| compound | system | theory | minimum C-Ir distance from the solute [Å] | net Bader charge of the C solute [e] | Voronoi atomic volume of segregated C [Å³] |
|---|---|---|---|---|---|
| C at the Σ7 (321)[-111] symmetric tilt grain boundary in fcc Ir | most stable site, one solute atom per 0.83 nm² | DFT (r2SCAN) | 1.98 | -0.58 | 10.2 |